Calculated properties

Formula, Symmetry, System, Method, Magnetization M [μ_B/atom]
MoFe2B4, Immm, "(001) surface, film thickness 6.3 Å", optB86b-vdW, 0.44
D022 VPd3, I4/mmm, "(100) surface, film thickness 5.7 Å", WC, 0.43
Ir3Ni2PtCu3, P31m, -, WC, 0.21
TiIn, P-6m2, "(11-20) surface, 9.3 Å film", r²SCAN, 0.56
IrCo6, R-3, "(10-11) surface, 8.3 Å film", PBEsol, 1.52
L12 MnPt3, -, "(111) surface, film thickness 11.3 Å", PBE, 1.13
half-Heusler NiMnSb, F-43m, "(110) surface, film thickness 6.3 Å", PBE, 1.34
LiAg, -, "(110) film, about 13 Å thick, with Ti for the outermost Li", PBE, 0.10